Calculated properties

P42/nmc-phase HfO2 whose cation sites are 18.8% Pr and whose O sites are 4.69% vacant, the vacancies compensating the dopant, fully relaxed, single Hf26Pr6O61 SQS | DFT (LDA) (remark: not checked against measurements; the tetragonal cell is distorted, and is tetragonal only on average; nearer to cubic than to tetragonal) | shortest edge of the pseudocubic cell 5.109 Å | middle edge of the pseudocubic cell 5.109 Å | longest edge of the pseudocubic cell 5.119 Å
Pbca HfO2 with 3.12% Sr cation-site substitution, 1.56% compensating O-site vacancies and 1.56% uncompensated O-site vacancies, fully relaxed, single Hf31SrO62 SQS | DFT (LDA) (remark: not checked against measurements) | shortest edge of the pseudocubic cell 4.954 Å | middle edge of the pseudocubic cell 5.026 Å | longest edge of the pseudocubic cell 5.188 Å
monoclinic ZrO2, space group P21/c, with Sc on 6.25% and W on 3.12% of cation sites, fully relaxed, single Zr29Sc2WO64 SQS | r2SCAN+rVV10 (remark: not checked against measurements) | shortest edge of the pseudocubic cell 5.117 Å | middle edge of the pseudocubic cell 5.219 Å | longest edge of the pseudocubic cell 5.282 Å
Zn,W co-doped antipolar orthorhombic Pbca Hf0.5Zr0.5O2 with 3.12% Zn and 3.12% W on the cation sites, fully relaxed, single Hf15Zr15ZnWO64 SQS | DFT-r2SCAN (remark: not checked against measurements) | shortest edge of the pseudocubic cell 5.019 Å | middle edge of the pseudocubic cell 5.076 Å | longest edge of the pseudocubic cell 5.237 Å